Calculated properties

[HSE06+BSE] SrZrO3 [R-3c]: binding energy of the lowest direct exciton = 0.620 eV, refractive index at 589 nm with excitons = 2.115
[HSE06+BSE] Ba3B2Ti3O12 [P-62m]: binding energy of the lowest direct exciton = 0.706 eV, energy of the lowest bright exciton = 3.575 eV, refractive index at 589 nm with excitons = 2.235
[HSE06+BSE] PH2F3 [Cmcm], at 0.5 GPa: binding energy of the lowest direct exciton = 3.164 eV, energy of the lowest bright exciton = 5.387 eV, refractive index at 589 nm with excitons = 1.501
[HSE06+BSE] NaZnAsO4 [I-4], -1% uniaxial strain along [100]: binding energy of the lowest direct exciton = 0.786 eV, energy of the lowest bright exciton = 4.485 eV, refractive index at 589 nm with excitons = 1.776
[HSE06+BSE] CdI2-type VI2, +3% strain applied along the [1-100] axis: binding energy of the lowest direct exciton = 2.651 eV, energy of the lowest bright exciton = 2.987 eV
[HSE06+BSE] YPO2S [P3m1]: binding energy of the lowest direct exciton = 0.303 eV, refractive index at 589 nm with excitons = 2.860
[HSE06+BSE] AgCa2LiBr6 [R3], +4.5% strain applied along the [1-100] axis: binding energy of the lowest direct exciton = 0.835 eV, energy of the lowest bright exciton = 3.801 eV, refractive index at 589 nm with excitons = 2.005
[HSE06+BSE] ScYO4 [Cm]: binding energy of the lowest direct exciton = 1.071 eV, energy of the lowest bright exciton = 4.421 eV, refractive index at 589 nm with excitons = 2.119
[HSE06+BSE] Fr2AsOClF4 [I4mm]: binding energy of the lowest direct exciton = 2.770 eV
[HSE06+BSE] CaO3 [Aea2], +1.5% biaxial strain parallel to (001), zero out-of-plane strain: binding energy of the lowest direct exciton = 2.417 eV
[HSE06+BSE] TaLaO4 [I4_1/a] (remark: doubtful): binding energy of the lowest direct exciton = 0.851 eV, energy of the lowest bright exciton = 5.787 eV, refractive index at 589 nm with excitons = 2.107
[HSE06+BSE] K2S2O5 [P2_1/m], -2.25% biaxial strain parallel to (001), zero out-of-plane strain: binding energy of the lowest direct exciton = 2.087 eV, energy of the lowest bright exciton = 2.953 eV, refractive index at 589 nm with excitons = 1.732
[HSE06+BSE] RbLi2CuSe2 [I4mm]: binding energy of the lowest direct exciton = 0.666 eV, reflectance at 589 nm = 16.65 %, refractive index at 589 nm = 2.379
[HSE06+BSE] delafossite CuAlO2 [R-3m], +3% biaxial strain in the (10-10) plane (remark: doubtful: the reference from which the result counts may be unsound): binding energy of the lowest direct exciton = 0.832 eV
[HSE06+BSE] H4MgCdO4 [P1]: binding energy of the lowest direct exciton = 0.757 eV, energy of the lowest bright exciton = 3.941 eV, refractive index at 589 nm with excitons = 1.734
[HSE06+BSE] CsBr [P63/mmc]: binding energy of the lowest direct exciton = 0.902 eV, energy of the lowest bright exciton = 4.492 eV, refractive index at 589 nm with excitons = 1.793; vs lab value: CsBr (Pm-3m): refractive index = 1.67 (at 3000 nm)